Q: What does RPBE give for Pt/Co(0001) (single adatom, B step, triangular microfacet) (remark: the adatom is metastable, as it's lower once it enters or rearranges the surface)?
A: The distance to the nearest Co atom (at the step's foot) is 2.54 Å, the Bader charge (at the step's foot) is -0.59 e and the magnitude of its Hirshfeld spin moment (at the step's foot) is 0.53 μB.